Simulation summary

Crystal	Space group	System	Method	Remark	Result
gaseous GaCl2(NMe3)	-	name: dichloro(trimethylamine)gallium	binary-encounter-Bethe (BEB) theory on G0W0 levels//ωB97X-D3(BJ)	this method missed its lab check	maximum total ionisation cross section by electron impact 21.2 Å²
the reactant complex of the gas-phase protolysis PtCl2(CO)2 + H2O2 → Pt(OOH)Cl(CO)2 + HCl	-	singlet	ωB97X-D3(BJ)	-	ΔS(298 K, 1 bar) relative to separated reactants -131.0 J/(mol K); net Hirshfeld charge on the first reactant moiety 0.05 e
ordered Mg0.5Zn0.5O	No. 26	indium atom occupying a magnesium lattice site, chemically ordered alloy	HSE06	-	In–O nearest-neighbour bond length for charge +1 2.04 angstrom; off-center distance of the In dopant, charge state +1 0.03 angstrom
amorphous oxide of In and Ga in the atomic ratio 1:2	-	Ga atom (bonded to 4 O; 2.76 Å from the defect) at an O vacancy (charge +2; the missing O was bonded to 2 Ga; nearest metals Ga at 1.9 Å, Ga at 2.7 Å, Ga at 2.8 Å, In at 2.8 Å and Ga at 3.1 Å)	r2SCAN	not checked against measurements; a learned potential made the glass; without the cell's charged background, about 0.2 eV higher per unit of positive charge; with the core hole its sign may differ	initial-state Ga 1s core-level binding energy shift relative to the Ga average in the defect-free film -0.26 eV; Ga 1s BE shift (initial state only, same atom, defective minus pristine) -0.19 eV
amorphous oxide of Ga and Zn in the atomic ratio 5:1	-	Ga atom (bonded to 4 O at 1.80 to 1.88 Å) (the higher in coupling of 2 such), undefected host, quenched structure no. 4	r2SCAN	such values missed their lab check; a learned potential made the glass	⁷¹Ga quadrupole coupling C_Q (eQV_zz/h) 26.9 MHz; quadrupolar asymmetry 0.66
Si–Si bond scission by HF2⁻ in water for the silicon model cluster SiH(SiH3)2–SiH3	-	2 additional explicit water molecules, 1 M etchant, associative mechanism	DLPNO-CCSD(T)/CBS//B3LYP-D4 plus ωB97M-V/SMD solvation	this method missed its lab check; the change with temperature is unreliable	log10(k_Eyring/s⁻¹) per bond at 80 °C with 1 mol/L etchant -5.7
cubic BAs	F-43m	Ni on B's site, net spin 2 μB at charge -1 and 1 μB at charge -2	DD-r²SCAN	such values missed their lab check	relaxation energy in charge state -1, from the equilibrium geometry of charge state -2 0.16 eV; Huang-Rhys parameter for charge state -1, from the relaxed geometry of charge state -2 7.7; effective vibrational energy ħΩ of the charge -1 state along the -1/-2 configuration coordinate 21 meV; relaxation energy in charge state -2, from the equilibrium geometry of charge state -1 0.14 eV; Huang-Rhys parameter for charge state -2, from the relaxed geometry of charge state -1 7.0; effective vibrational energy ħΩ of the charge -2 state along the -1/-2 configuration coordinate 20 meV
β-phase Ga2O3 (C2/m) at a doping level of 3.2×10²¹ cm⁻³ (V substituting for 8.33% of the Ga atoms)	-	neutral dopant in a periodic supercell, site coordinated by 6 O, undoped r2SCAN lattice parameters, without SOC	HSE06 on r²SCAN geometries	not checked against measurements	total magnetization per dopant atom 2 Bohr magnetons; V magnetic moment 1.86 Bohr magnetons; magnetic moment on the ligands of V -0.03 Bohr magnetons
amorphous In-Ga-Zn oxide (In:Ga:Zn = 4:1:1)	-	Zn atom (bonded to 4 O at 1.94 to 2.05 Å), defect-free, quenched sample 7	r2SCAN	such values missed their lab check; a learned potential made the glass	⁶⁷Zn NMR quadrupolar coupling parameter C_Q 15.1 MHz; quadrupolar asymmetry 0.44
beta-Si3N4	No. 176	magnesium atom occupying a silicon lattice site paired with an oxygen interstitial, charge -1, spin 1/2, about Cs symmetry, nucleus: Si with 4 N at 1.71 to 1.79 Å, 2.5 Å from the atom with the most spin, mean of 2 alike	HSE06	-	spin density integrated over the atom's Voronoi cell 0.009 electrons; p contribution to the site's PAW-sphere spin magnetisation 0.002 electrons; d-projected spin magnetization within the atom's PAW sphere 0.004 electrons
clean monoclinic HfO2(001) surface	-	etch step *HfBr2 + HBr(g) → *HfBr2-Br + H (on 1 O), where Br is shared with Hf (HBr splitting its H-Br bond; once the site has reacted with 2 HBr), 1.06 nm² surface cell	r²SCAN+rVV10	the surface is metastable, as it has a lower form	Bader atomic charge of the reacting hafnium atom in the transition-state structure 2.61 e; Bader atomic charge of the reacting oxygen atom in the transition-state structure -1.28 e; Bader atomic charge of the reacting bromine atom in the transition-state structure -0.40 e; Bader atomic charge of the reacting hydrogen atom in the transition-state structure 0.35 e
amorphous InGaZnO_x (In/Ga/Zn molar ratio 3/2/1)	-	O atom (neighbours Ga at 1.91 Å (which has 4 O), In at 2.15 Å (4 O), In at 2.15 Å (6 O), Zn at 2.18 Å (5 O); 3.19 Å from the defect) at an O vacancy with one H 3.1 Å away (charge 0; as H on metal; the missing O was bonded to 2 In and 2 Ga; the metals nearest to the vacant site are Zn at 2.2 Å, In at 2.2 Å, In at 2.3 Å, In at 2.5 Å and Ga at 3.6 Å)	HSE06 on r²SCAN geometries	not checked against measurements; a learned potential made the glass; it may ionize in a larger cell; this form is never the stable one in HSE06	¹⁷O Fermi contact term -76.7 MHz; ¹⁷O hyperfine principal value (smallest in magnitude) -69.0 MHz; intermediate-magnitude principal component of the oxygen-17 hyperfine interaction -69.0 MHz; largest-magnitude ¹⁷O A-tensor principal component -92.0 MHz
cation–anion codoped Pca2₁ ZrO2 (Y on 3.12% of cation sites, Cl on 1.56% of anion sites)	-	fully relaxed at zero stress, one Zr31YO63Cl special quasirandom structure, uniform switching path that exchanges the polar and spacer layers	HSE06 on r²SCAN+rVV10 geometries	not checked against measurements; the band's highest image may be no saddle; may be too low, as this method's own top may lie elsewhere; another path to the same state is lower	polarization switching barrier 33.8 meV per formula unit
Si2N2O	No. 36	nickel atom occupying a silicon lattice site, M_tot = 5 μ_B at q = +1, M_tot = 4 μ_B at q = 0	DD-r²SCAN	the spin is unsure; such values missed their lab check	full width at half maximum of the emission band at 0 K for electron capture at charge +1 0.64 eV
amorphous ZrO2 capacitor with TiN(001) electrodes and 5.2 excess O atoms per nm²	-	Zr atom (bonded to 6 O at 2.08 to 2.25 Å and 1 N at 2.72 Å; 1.9 Å from the defect's centre; 2.7 Å into the amorphous ZrO2 from the electrode's outer plane) at an O vacancy (2.0 Å into the amorphous ZrO2 from the electrode's outer plane) in a stack	PBEsol ΔSCF on r²SCAN geometries	atoms' shifts narrowly missed their lab check; one small model of the interface; includes a wider rearrangement of the stack; atoms move off their sites; the defect has rebonded away from its first site; a final state screened by an electron from the metal, up to 1 eV under the poorly screened one	Zr 3d binding energy shift with respect to the same atom without the defect 0.08 eV; contribution of initial-state effects to the zirconium 3d XPS shift compared with the same atom without the defect 0.20 eV; final-state contribution to the Zr 3d core-level shift relative to the same atom without the defect -0.12 eV
*CH3CH2I → *C2H5 + *I on CO*-precovered Ru(0001), 9.8 CO* nm⁻²	-	surface cell area 1.02 nm²	RPBE//rev-vdW-DF2	any barrier to entering the layer is left out	transition-state energy referenced to the vapour-phase reactant 1.31 eV
bare Rh(111) substrate	-	ordered monolayer of the phosphonic acid C12H27O3P (R-PO(OH)2 → RPO3* + H2, R = dodecyl), molecules packed at 3.22 per nm², 1 to a cell	optB88-vdW on rev-vdW-DF2 geometries	this kind of calculation missed its lab check; such changes were mostly too negative; noisy by about 0.05 eV	ΔΦ -0.78 eV
wurtzite GaN	No. 186	boron atom occupying a gallium lattice site paired with a lithium atom occupying a gallium lattice site, μ_tot(q = +1) = 1 μB, μ_tot(q = 0) = 0 μB, q = 0 in a metastable atomic configuration	HSE06 + one-dimensional multiphonon theory	the same atoms are lower as another defect; from an extrapolated curve; such values missed their lab check badly, and real capture can be far faster	σp (direct multiphonon, 300 K, q = 0) 1.8e-15 cm²; σp (direct multiphonon, 150 K, q = 0) 2.2e-15 cm²; σp (direct multiphonon, 450 K, q = 0) 1.7e-15 cm²; hole trapping coefficient at 300 K via direct multiphonon emission, trap charge state 0 prior to capture 1.9e-08 cm³/s; apparent activation energy Eσ for hole capture at charge 0, from the cross-section near 300 K -0.01 eV
rock-salt PbS	-	tantalum atom occupying a lead lattice site	r²SCAN+rVV10 with HSE06 band edges	a further charge may be stable; this method missed its lab check	most positive stable charge state 3 e; lowest stable charge state 0.00 e
bare Pt(111)	-	N atom (in C6H18N3Ti; bonded to 2 C and Ti, and to Pt of the surface; one of 2 alike) of the adsorbed product of the step Ti(NMe2)4 → Ti(NMe2)3* + NMe2*, coverage 0.94 per nm²	r²SCAN on r²SCAN+rVV10 geometries	the program warned about the relaxation's electronic state; the product may have lower forms	ground-state QTAIM charge of N -1.14 e; Q_Bader of N (final state, incl. core-hole charge) -1.16 e; Bader electrons gained by the adsorbate upon core-hole creation (overestimates the charge transfer) 0.74
amorphous InGaZnO_x (In/Ga/Zn molar ratio 1/2/1)	-	Ga atom (bonded to 4 O; 3.40 Å from the defect) (the lower in coupling of 2 such) at an O vacancy (charge +2; the missing O was bonded to 1 In, 1 Ga and 1 Zn; nearest metals Ga at 1.9 Å, Zn at 2.1 Å, In at 3.0 Å, In at 3.1 Å and In at 3.4 Å)	r2SCAN	such values missed their lab check; a learned potential made the glass; the structure isn't a minimum in HSE06; includes a lasting rearrangement of the glass	⁷¹Ga quadrupole coupling C_Q (eQV_zz/h) -9.7 MHz; quadrupolar asymmetry 0.46
Ga2O3 (amorphous)	-	O vacancy with one H 2.5 Å away (charge 0; as H on metal; the missing O was bonded to 3 Ga; the metals nearest to the vacant site are Ga at 1.8 Å, Ga at 1.8 Å, Ga at 2.5 Å, Ga at 3.1 Å and Ga at 3.4 Å)	r2SCAN	not checked against measurements; a learned potential made the glass; this form is never the stable one in HSE06	root-mean-square width of the entire electron spin resonance spectrum arising from indium, gallium and hydrogen hyperfine interactions 109.0 mT; standard deviation of the complete electron paramagnetic resonance line shape from hyperfine coupling to all indium, gallium and hydrogen nuclei but the single largest contributor 16.0 mT; normalized participation ratio of the spin density (~180-atom cell) 0.032
Ge	No. 227	ordered substitutional alloy with Se occupying 1/16 of the Ge sites, charge-neutral Ge15Se cell with F-43m symmetry, under [111] uniaxial tensile stress, remaining stresses zero	r2SCAN	-	true tensile stress σ at ε = 15% 9.77 GPa; true tensile stress σ at ε = 16.2% 10.1 GPa; true tensile stress σ at ε = 17.5% 10.2 GPa; true tensile stress σ at ε = 20% 10.1 GPa; true tensile stress σ at ε = 22.5% 8.78 GPa
reaction Pt(CH3)2(CO)2* → Pt(CH3)(CO)2* + CH3* on Si-terminated PtSi(011) (axes b < a < c) precovered with 2.5 H per nm²	-	surface cell area 1.58 nm²	rev-vdW-DF2	this method missed its lab check on clean surfaces' barriers	transition-state energy referenced to the vapour-phase reactant -1.16 eV; change in apparent activation energy relative to the clean surface, both measured from the gas phase -0.11 eV